Calculated properties

compound	space group	system	method	remark	result
wurtzite GaN	P63mc	Pt on Ga's site, charge +1, spin 1, about Cs symmetry, nucleus: Pt with 4 N at 1.99 to 2.11 Å, part of the defect and with the most spin	DD-PBE0 on HSE06 geometries	the ground state is unsure	spin-up minus spin-down electron count in the atom's Voronoi cell 0.895 electrons
Al3Zr	I4/mmm	free-standing 0.42 nm thick (110) film, D0_23, 3-layer slab, both surfaces Al-terminated, T = 300 K, transport along [1-1-1]	DFT-r2SCAN	not checked against measurements; partly reconstructed from the ideal cut	width-normalised Sharvin conductance G_Sh/W 1.51 G₀/nm; ballistic conductance per unit area 0.276 ×10¹⁵ S/m²; ratio of ballistic conductance per cross-sectional area to that of the bulk 0.880; CRTA conductivity divided by the bulk value at identical τ 0.509
h-BN	P6_3/mmc	Be atom occupying a B lattice site adjacent to H in an interstitial position (Be_B–H_i), at the measured lattice, charge 0, Cs symmetry, local vibrational mode: the only one, mainly a stretch of N-H	DFT-r2SCAN	-	anharmonic fundamental frequency in the independent-mode approximation 3133 cm^-1; ν_anh(0→2) 6090 cm^-1; anharmonic fundamental frequency with H replaced by D 2320 cm^-1; anharmonic H/D frequency ratio 1.350; relative anharmonic correction to the harmonic frequency -5.1 %
reaction AlH(CH3)2* → Al(CH3)2* + H* on Al-terminated γ-TiAl(110) precovered with 3.7 CH3CH(CH3)O per nm²	-	supercell area of 1.37 nm²	optB88-vdW//rev-vdW-DF2	the same calculation in rev-vdW-DF2 missed its lab check on clean surfaces' barriers; the layer rearranges into a higher form than its reference, and a lower one may exist; the search may have missed a lower arrangement of the layer; the barrier may be far too high, as the top wasn't joined to the reactant; any barrier to entering the layer is left out; no saddle, as the path falls straight to the products; further bonds break past the saddle	apparent barrier along the proposed path, referenced to the gas-phase reactant -0.86 eV
corundum (Al2O3)	-	F atom occupying an O lattice site adjacent to a Zn atom occupying an Al lattice site (FO–ZnAl), q = +1, S = 1/2, approximately C1 symmetry	DFT-HSE06	-	net unpaired spin on all aluminum atoms combined -0.02 electrons; net unpaired spin on all fluorine atoms combined 0.00 electrons; net unpaired spin on all oxygen atoms combined 1.00 electrons; net unpaired spin on all zinc atoms combined 0.02 electrons
wet chemical oxidation of the In-N bond in InN (cluster model In(OH)2(H2O)-NH2) by aqueous H2O2	-	explicit solvation by 3 extra waters, 1 molar etchant, oxidation in more than one elementary step	ωB97M-V/C-PCM//B3LYP-D4	this method missed its lab check; includes the metal's uptake of water; the metal may hold too few waters	Gibbs energy of activation for TS1 measured from the separated reactants (In-O formation and H transfer, 25 °C) 5.6 kJ/mol
H abstraction from cod, Cu(hfac)(cod)* → Cu(cyclo[CCH2CH2CHCHCH2CH2CH])(hfac)* + H*, on CH3CH(CH2)CH3-covered (1.6 nm⁻²) θ-CuAl2(001) terminated by Al	-	1.83 nm² cell, cod: 1,5-cyclooctadiene, hfac: hexafluoroacetylacetonate	harmonic transition-state theory on RPBE//rev-vdW-DF2	the surface itself rearranges; an adsorbed state may be short-lived; it may split as it lands; the layer has a lower arrangement that the search missed; the barrier may be too high, as the path starts above the reactants' lowest state; the barrier may be too low, as DFT didn't follow the whole path; may be too fast, as any rise to the separated fragments isn't counted	log₁₀ of the forward rate constant k_f (s⁻¹) at 200 °C 4.8; log₁₀ of the forward rate constant k_f (s⁻¹) at 300 °C 6.2; log₁₀ of the forward rate constant k_f (s⁻¹) at 400 °C 7.2
diamond(100)-(2×1), with one H on each dimer atom, after replacing 4.0 H per nm² by F	-	1.01 nm² supercell	r²SCAN+rVV10	from a provisional projection	pre-modification mean ICOHP of the C-C back bonds that survive, at surface C that becomes bonded to 1 added F -10.07 eV; mean ICOHP of the intact C–C back bonds after modification, for surface C bonded to 1 added F -10.38 eV
amorphous InZnO_x (In/Zn = 2/1)	-	O atom (bonded to 3 In and 1 Zn at 1.91 to 2.46 Å), defect-free quenched configuration #6	HSE06 on r²SCAN geometries	such values missed their lab check; a learned potential made the glass	C_Q (e²qQ/h) of ¹⁷O 3.56 MHz
wurtzite BeO alloyed with Mg at 41.7% of the cation sites	-	σ = 0, Be28Mg20O48 SQS (one configuration), homogeneous P reversal, wurtzite → h-BN-like → inverted wurtzite	r²SCAN+rVV10	not checked against measurements	switching barrier E_b 165.3 meV per formula unit; ΔE between final and initial polarization states, E_final − E_initial, with dopants kept on their original sites 2.3 meV per formula unit
reaction Rh(EtCp)(chd)* → Rh(EtCp)* + chd* on Rh(211) precovered with 1.1 (EtCp) per nm²	-	1.78 nm² cell, chd: 1,3-cyclohexadiene	r²SCAN+rVV10//rev-vdW-DF2	the same calculation in rev-vdW-DF2 missed its lab check on clean surfaces' barriers; DFT didn't follow the whole path; the slab's lower magnetic state isn't used	transition-state energy referenced to the vapour-phase reactant -3.55 eV; transition-state energy relative to that on the clean surface, both referenced to the gas phase 0.54 eV
gas-phase abstraction Cu(P(CH3)3)(acac) + H → Cu(P(CH2)(CH3)2)(acac) + H2	-	acac: acetylacetonate	PBE0-D3(BJ)//ωB97X-D3(BJ)	the same calculation in ωB97M-V missed its lab check on activation energies	enthalpy of the doublet transition state relative to the separated reactants at 298 K 19.6 kJ/mol
bare monoclinic-phase HfO2 (001) substrate	-	surface Hf atom (bonded to 6 O; 0.9 Å below the adsorbate-free surface's top heavy atom) beside reacted SiHMe3 (split into C3H9Si (on Hf and O) and H (on Hf)), adsorption density 0.95 nm⁻²	r²SCAN ΔSCF on r²SCAN+rVV10 geometries	its lab check passed, but had no case like this; the surface is metastable, as it has a lower form; its calibration, in a metal, may not carry over; other products may be lower; less sure for a transition metal in a compound	Hf 4f7/2 binding energy (referenced to the vacuum level of the adsorbate-free surface, calibrated to one measured line) 22.07 eV
Ga7AlAs8	F-43m	Na atom occupying an Al lattice site (NaAl), alloy with an ordered atomic arrangement	r²SCAN with HSE06 band edges	spin-orbit coupling matters here, and is left out; a charge may not be stable	trap level E_t − E_v (0/1−) 0.29 eV; trap depth E_c − E_t (0/1−) 1.19 eV; trap level E_t − E_v (1−/2−) 0.47 eV; trap depth E_c − E_t (1−/2−) 1.02 eV
TiSi2	Cmcm	added Ge atom, occupying a Si site after displacing its Si atom	DFT-r2SCAN	-	Ge site moment, m(Ge) 0 Bohr magnetons; relaxation volume 22.8 Å^3; d_min(Ge-Si) 2.43 Å; d_min(Ge-Ti) 2.60 Å
amorphous InGaZnO4 with a surface OH concentration of 6.9 per nm²	-	reaction O-SiHCl2* + H2O → O-SiHCl(OH)* + HCl (co-reactant's ligand exchange; following O-H* + SiHCl3 → O-SiHCl2* + HCl; the grafted Si is bonded to one O of the surface), 1.16 nm² supercell	transition-state theory on r²SCAN+rVV10	this method missed its lab check on barriers; a higher saddle may lie on the way; a lower path may exist; one patch of a glass that a learned potential made	log₁₀ of the rate of crossing the barrier from the gas, per free site, in s⁻¹, at p = 1 Torr and T = 100 °C -3.8; log₁₀ of the rate of crossing the barrier from the gas, per free site, in s⁻¹, at p = 1 Torr and T = 200 °C -2.8; log₁₀ of the rate of crossing the barrier from the gas, per free site, in s⁻¹, at p = 1 Torr and T = 300 °C -2.2; log₁₀ of the rate of crossing the barrier from the gas, per free site, in s⁻¹, at p = 1 Torr and T = 400 °C -1.7; base-10 logarithm of the rate constant (s⁻¹) at 100 °C, with the adsorbed state as the initial state -2.4; base-10 logarithm of the rate constant (s⁻¹) at 200 °C, with the adsorbed state as the initial state 0.6
a-Si3N4 surface model with 4.3 NH2 sites and 4.3 NH sites per nm²	-	etch step (*N)2SiF2 + HF(g) → (*N)SiF3 + *NH (HF breaking the Si-N back bond, with a neighbouring group of the surface as the proton's relay; once the site has reacted with 1 HF), at the silicon atom that originally has 1.59 and 1.61 Å Si-F bonds and 1.73 and 1.75 Å Si-N bonds, losing the 1.73 Å bond, 1.16 nm² per cell	transition-state theory on RPBE//r²SCAN+rVV10	r2SCAN+rVV10 missed its lab check on barriers; a proton is already shared or passed in the adsorbed state; its edge-sharing tetrahedra may be unusually reactive; one patch of a glass that a learned potential made; one site of one small amorphous model; the surface is metastable, as it has a lower form	log10 of the forward rate constant (s⁻¹) at 25 °C, starting from the adsorbed reactant -24.0; log10 of the forward rate constant (s⁻¹) at 250 °C, starting from the adsorbed reactant -8.2; log10 of the forward rate constant (s⁻¹) at 600 °C, starting from the adsorbed reactant 0.2
sequential thermal exposure of Si/Ti-terminated Ti5Si3(0001) to Ti(N(CH3)2)4 and then SiH2I2 for Ti5Si3 ALD	-	doses: 10 Pa for 2 s then 100 Pa for 10 s, with 5 s purges	a mean-field microkinetic model on r²SCAN+rVV10//rev-vdW-DF2 (worse than guessing on published processes)	this model missed its lab check; the model has no sink for the precursor's carbon, so any that stays limits growth; no growth of Ti5Si3; that may be false, as this functional puts deposition too far uphill	net Si growth per cycle at 100 °C 0.00 atoms/nm²; net Ti growth per cycle at 100 °C 0.00 atoms/nm²
cyclo-C(CH2CO)CHCHCHCH adsorption structure on Ir(100)	-	-	rev-vdW-DF2	this method missed its lab check	E_form (ref. H2O(g), CH4(g), H2(g)) 5.00 eV
bare (100)-oriented MgO surface	-	ordered monolayer of the sulfonic acid C6H6O3S (R-SO3H → RSO3* + H*, R = phenyl, H* on a surface anion), coverage 4.55 molecules nm⁻², 2 per surface cell	rev-vdW-DF2	-	number of adsorbate–surface bonds averaged over the molecules 2.5 per molecule; mean O_ads–Mg_surf bond length 2.19 Å
interstitial O near the interface of SiO2 on the polar faces of Al0.25Ga0.75N	-	0.4 Å into the amorphous SiO2 from interface 2, the N face, (000-1), of Al0.25Ga0.75N against SiO2, bonded to 1 N + 1 Si at charge +1, bonded to 1 Al + 1 Ga + 1 Si at charge -2	DFT-HSE06	one site in one model; a metastable level; this method missed its lab check; includes rebonding	defect transition level above the valence band of Al0.25Ga0.75N for charge -1 → 0, without lattice relaxation after the transition 0.78 eV; lattice relaxation energy following the vertical -1 → 0 transition 2.82 eV; configuration coordinate displacement ΔQ for the 0/-1 transition 4.3 amu^½ Å
gas-phase dissociative electron attachment e⁻ + LaH(iPr)2 → LaH(iPr) + iPr⁻	-	-	r²SCAN-D4//ωB97X-D3(BJ)	not checked against measurements	thermodynamic threshold energy at 0 K 2.72 eV
bare InP (110) surface	-	reaction Te(C2H5)2(g) → TeC2H5* + C2H5* (dissociative adsorption; TeC2H5 goes to the In atom and C2H5 to the P atom) at two bonded surface atoms (bare In and bare P), cell area 1.47 nm²	HSE06-D3(BJ)//r²SCAN+rVV10	r2SCAN+rVV10 missed its lab check on barriers	barrier height ΔE‡ referenced to the adsorbed reactant state 2.07 eV; barrier height measured from the separated reactants 0.39 eV; reverse activation energy 2.48 eV
amorphous GaZnO_x (Ga/Zn = 2/1)	-	Ga atom (bonded to 4 O; 2.49 Å from the defect) at interstitial H (charge -1; as a hydroxyl; nearest metals Zn at 2.3 Å, Ga at 2.4 Å, Ga at 2.5 Å, Zn at 2.6 Å and Ga at 3.3 Å)	DFT-r2SCAN	such values missed their lab check; a learned potential made the glass; it may ionize in a larger cell; metals trap two of the electrons	⁷¹Ga NMR quadrupolar coupling parameter C_Q 11.9 MHz; EFG tensor asymmetry 0.85